formula, space group, system, theory, remark, result
BaSrCu3O5, Amm2, "-3% biaxial strain in the (001) plane, other dimensions held", r2SCAN meta-GGA, -, "density of states within about 0.2 eV of the Fermi level 0.307 states/eV per atom; mean in-plane stress, positive in tension -8.162 GPa"
LaYCu2Ge2, "P-3m1, trigonal", -, r2SCAN meta-GGA, -, "density of states within about 0.2 eV of the Fermi level 0.266 states/eV per atom; Drude plasma energy (mean over directions) 2.333 eV; Drude plasma energy (in the basal plane) 2.640 eV; Drude plasma energy (along c) 1.544 eV; resistivity times mean free path, ρλ (mean over directions) 40.87 10⁻¹⁶ Ω m²; resistivity times mean free path, ρλ (in the basal plane) 34.23 10⁻¹⁶ Ω m²"
YPd2Al, "P6_3/mmc, hexagonal", [11-20]–[1-100] shear strain: +3.38%, WC, -, density of states within about 0.2 eV of the Fermi level 0.566 states/eV per atom
YScCu, I4mm, -, HSEsol, -, density of states within about 0.2 eV of the Fermi level 0.631 states/eV per atom; mean Fermi velocity 3.253 10⁵ m/s; shear modulus (Hill average) 37.06 GPa; Young's modulus (Hill average) 93.70 GPa; elastic constant C11 116.1 GPa; elastic constant C12 36.84 GPa
YNi2Ge, "P6_3/mmc, hexagonal", -, LAK, -, density of states within about 0.2 eV of the Fermi level 0.593 states/eV per atom
Rh2PtNiAl4, R-3m, -, r²SCAN+SOC, -, density of states within about 0.2 eV of the Fermi level 0.562 states/eV per atom
VFe4, "I4/mmm, tetragonal", -, DFT (PBEsol), doubtful, density of states within about 0.2 eV of the Fermi level 0.718 states/eV per atom; spin polarisation near the Fermi level 24.65 %; shear modulus (Hill average) 99.61 GPa; Young's modulus (Hill average) 258.3 GPa; elastic constant C11 323.7 GPa; elastic constant C12 168.4 GPa
Mg2RuGa3, "R-3m, rhombohedral", under biaxial strain of -3% in the (0001) plane, HSE06 hybrid DFT, -, "density of states within about 0.2 eV of the Fermi level 0.256 states/eV per atom; energy relative to the unstrained cell 18.25 meV/atom; mean in-plane stress, positive in tension -6.372 GPa"
Pb5Ge2Si3, "R3m, rhombohedral", -, HSE06 hybrid DFT, -, density of states within about 0.2 eV of the Fermi level 0.395 states/eV per atom
ThSi2-type YSi2, I41/amd, "+3% uniaxial strain along [100], other dimensions held", r2SCAN meta-GGA, -, "density of states within about 0.2 eV of the Fermi level 0.421 states/eV per atom; energy relative to the unstrained cell 6.343 meV/atom; uniaxial stress, positive in tension 3.149 GPa"
B2 CoGa, Pm-3m, -, AM05, -, density of states within about 0.2 eV of the Fermi level 0.699 states/eV per atom; mean Fermi velocity 2.699 10⁵ m/s
KCO3 (potassium peroxodicarbonate), "R-3c, rhombohedral", -, DFT (PBEsol), -, density of states within about 0.2 eV of the Fermi level 1.081 states/eV per atom; shear modulus (Hill average) 5.55 GPa; Young's modulus (Hill average) 15.07 GPa; elastic constant C11 31.76 GPa; elastic constant C12 14.09 GPa; elastic constant C13 14.88 GPa
RhPdZnAl, "P4mm, tetragonal", at p = 12 GPa, HISS, -, density of states within about 0.2 eV of the Fermi level 0.184 states/eV per atom; mean Fermi velocity 8.842 10⁵ m/s
CoGa2, "P4/mmm, tetragonal", "+2% biaxial strain in (110), no Poisson relaxation", rev-vdW-DF2, -, "density of states within about 0.2 eV of the Fermi level 0.584 states/eV per atom; mean Fermi velocity 4.968 10⁵ m/s; energy relative to the unstrained cell 10.07 meV/atom; mean in-plane stress, positive in tension 5.500 GPa"
Ti3S2Se4, "P-3m1, trigonal", -, optB88-vdW, -, density of states within about 0.2 eV of the Fermi level 0.258 states/eV per atom
CaAlIn5, "P4/mmm, tetragonal", -, AM05, -, density of states within about 0.2 eV of the Fermi level 0.359 states/eV per atom